Calculated properties

compound & space group & method & remark & formation energy referenced to the Fm-3m phases of ZrC and NbC [meV/atom] \\
\hline
ZrNb$_3$C$_4$ & Pm-3m & PBEsol & doubtful & -2.391 \\